Computed values

Q: What does r²SCAN give for WCo5Al4 in P4/mmm, No. 123?
A: The mean Bader basin volume V_Bader of W is 14.8 Å^3, the mean Bader basin volume V_Bader of Co is 16.6 Å^3 and the mean Bader basin volume V_Bader of Al is 5.0 Å^3.

Task: estimate the r²SCAN result for CaCu5P2 in Immm.
Answer: mean Bader basin volume V_Bader of Ca 12.9 Å^3, mean Bader basin volume V_Bader of Cu 13.1 Å^3 and mean Bader basin volume V_Bader of P 17.8 Å^3

Task: estimate the r²SCAN result for Ti3RuPd4 in P4/mmm, No. 123.
Answer: mean Bader basin volume V_Bader of Ti 9.4 Å^3, mean Bader basin volume V_Bader of Ru 20.5 Å^3 and mean Bader basin volume V_Bader of Pd 17.9 Å^3

Q: What does r²SCAN give for YNbON2 in P1, No. 1?
A: The mean Bader basin volume V_Bader of Y is 12.6 Å^3, the mean Bader basin volume V_Bader of Nb is 9.6 Å^3, the mean Bader basin volume V_Bader of O is 12.6 Å^3 and the mean Bader basin volume V_Bader of N is 13.7 Å^3.

Task: estimate the r²SCAN result for RbCl2F8 in C2/m.
Answer: mean Bader basin volume V_Bader of Rb 28.2 Å^3, mean Bader basin volume V_Bader of Cl 12.5 Å^3 and mean Bader basin volume V_Bader of F 15.0 Å^3

Q: What does r²SCAN give for LaScZn3 in Cmcm, No. 63?
A: The mean Bader basin volume V_Bader of La is 23.0 Å^3, the mean Bader basin volume V_Bader of Sc is 13.7 Å^3 and the mean Bader basin volume V_Bader of Zn is 22.9 Å^3.

Task: estimate the r²SCAN result for YIn3S6 in P2_1/m, No. 11.
Answer: mean Bader basin volume V_Bader of Y 14.4 Å^3, mean Bader basin volume V_Bader of In 15.4 Å^3 and mean Bader basin volume V_Bader of S 26.1 Å^3

Q: What does r2SCAN+rVV10 give for Tl3SeF in P21/m?
A: The mean Bader basin volume V_Bader of Tl is 30.1 Å^3, the mean Bader basin volume V_Bader of Se is 32.6 Å^3 and the mean Bader basin volume V_Bader of F is 14.1 Å^3.

Task: estimate the r²SCAN result for Mg2Pd6Au in P4_2/mnm, No. 136.
Answer: mean Bader basin volume V_Bader of Mg 5.4 Å^3, mean Bader basin volume V_Bader of Pd 18.0 Å^3 and mean Bader basin volume V_Bader of Au 20.4 Å^3

Task: estimate the r2SCAN+rVV10 result for C8H16N6O6S2 in P-1, No. 2.
Answer: mean Bader basin volume V_Bader of C 9.1 Å^3, mean Bader basin volume V_Bader of H 3.5 Å^3, mean Bader basin volume V_Bader of O 17.7 Å^3, mean Bader basin volume V_Bader of N 16.4 Å^3 and mean Bader basin volume V_Bader of S 5.2 Å^3

Task: estimate the r2SCAN+U result for Lu2CuGe4O12 in P-1, No. 2.
Answer: mean Bader basin volume V_Bader of Lu 12.0 Å^3, mean Bader basin volume V_Bader of Cu 10.4 Å^3, mean Bader basin volume V_Bader of Ge 7.7 Å^3 and mean Bader basin volume V_Bader of O 14.9 Å^3

Q: What does r²SCAN give for Sc6As2S in C2/m, No. 12?
A: The mean Bader basin volume V_Bader of Sc is 16.1 Å^3, the mean Bader basin volume V_Bader of As is 31.0 Å^3 and the mean Bader basin volume V_Bader of S is 24.3 Å^3.

Task: estimate the r2SCAN+rVV10 result for Sb2Se3 (antimony(III) selenide) in P2_1/c, No. 14.
Answer: mean Bader basin volume V_Bader of Sb 24.8 Å^3 and mean Bader basin volume V_Bader of Se 31.2 Å^3

Task: estimate the r2SCAN+rVV10 result for Y6ZnTe3S2 in C2/m, No. 12.
Answer: mean Bader basin volume V_Bader of Y 16.6 Å^3, mean Bader basin volume V_Bader of Zn 33.2 Å^3, mean Bader basin volume V_Bader of Te 39.0 Å^3 and mean Bader basin volume V_Bader of S 28.7 Å^3

Q: What does r²SCAN give for ScCu2Al in Fm-3m?
A: The mean Bader basin volume V_Bader of Sc is 10.4 Å^3, the mean Bader basin volume V_Bader of Cu is 18.1 Å^3 and the mean Bader basin volume V_Bader of Al is 11.9 Å^3.

Task: estimate the r²SCAN result for FrLa(SeO3)2 in C2/c.
Answer: mean Bader basin volume V_Bader of Fr 38.5 Å^3, mean Bader basin volume V_Bader of La 18.7 Å^3, mean Bader basin volume V_Bader of Se 16.2 Å^3 and mean Bader basin volume V_Bader of O 16.8 Å^3